Crystal & Space group & System & Theory & Remark & Result & measured \\
\hline
trigonal Mo$_4$S$_7$Te & P3m1 & In$_{\mathrm{Mo}}$ (site 4 of 4), sublattice concentration 1/12 & r2SCAN+D3(BJ) & - & substitutional energy 3.7 eV & - \\
Nb2NiGe2 & C2/m & (100) surface, 8.6 Å film & HSE06 & doubtful: it includes the strain energy of another functional's geometry & surface energy γ 2.1 J m⁻² & - \\
tetragonal silver orthosilicate (Ag$_4$SiO$_4$) & P4$_2$/n & (001) surface, 9.3 Å thick film & PBEsol & - & electron affinity (EA) 5.8 eV & - \\
MnP-type PdSi & Pnma & (110) surface, 8.7 Å film & HSE06 & - & calculated band gap 0.0 eV & bulk PdSi (B31, Pnma): band gap = 0 eV (a metal, no gap) \\
trigonal InPdCa & P31m & neutral V$_{\mathrm{Pd}}$ (next to 3 Ca and 6 In), 27-site supercell, all Δμ = 0 relative to the elemental phases & PBEsol & - & defect formation enthalpy ΔH$_f$ 1.6 eV & - \\
monoclinic Co$_4$FeGe(110) surface & C2/m & 12.6 Å thick film & PBEsol & - & surface energy γ 2.7 J m⁻² & - \\
tetragonal AlZnCuNi(110) surface & P4mm & 8.2 Å thick film & vdW-DF-cx & doubtful: it includes the strain energy of another functional's geometry & surface energy γ 1.7 J m⁻² & - \\
gray selenium & - & Ge$_{\mathrm{Se}}$, doped with 11.1% germanium & r2SCAN+rVV10 & - & length of lattice vector c 5.121 Å; ⟨d⟩ from the doped site to its 2 NNs 2.510 Å; relative change in volume per atom -8.393 % & - \\
orthorhombic MnMg$_2$Se$_3$(100) surface & Imm2 & 6.3 Å thick film & HSE06 & not the ground state & net magnetization 0.8 μ_B/atom & - \\
Ti3Cu & P4/mmm & - & r2SCAN+rVV10 & - & enthalpy of formation -0.1 eV per atom & - \\
YMn2Si2 & I4/mmm & - & PBEsol+SOC & - & net magnetization 0.7 μ_B/atom & - \\
Zn-kapellasite (H$_6$Cu$_3$ZnO$_6$Cl$_2$) & - & neutral V$_{\mathrm{O}}$, 36-site supercell, all Δμ = 0 relative to the elemental phases & r²SCAN & - & defect formation enthalpy ΔH$_f$ 3.4 eV & - \\
CaMgS2 & Cmcm & (001) surface, 13.7 Å film & rSCAN & - & VBM depth below vacuum 5.4 eV & - \\
orthorhombic WSSe & Pnma & two-dimensional crystal, N = 3 layers & HISS & - & electron affinity (EA) 3.7 eV & - \\
MgPtIn & F-43m & - & SevenNet-l3i5 (machine-learned potential) & - & B$_0$ 79 GPa & - \\
monoclinic Ir$_3$Ba$_2$O$_8$(110) surface & C2/m & 16.7 Å thick film & MACE-MPA-0 (machine-learned potential) & - & surface energy γ 0.7 J m⁻² & - \\